DFT results

CeIrAl4Sn2 in P4/mmm / mBEEF / total magnetic moment per atom: 0.15 Bohr magnetons per atom
MoPt3 in Pm-3m / AM05 / total magnetic moment per atom: 0.35 Bohr magnetons per atom
Y2ScRu9 in R-3m, lattice fixed to that of Y2ScFe9 / PBEsol / total magnetic moment per atom: 0.02 Bohr magnetons per atom
Fe5Co2Pd in I-4m2, (001) biaxial strain, ε_∥ = +1.5%, ε_⊥ = 0 / r2SCAN / total magnetic moment per atom: 2.25 Bohr magnetons per atom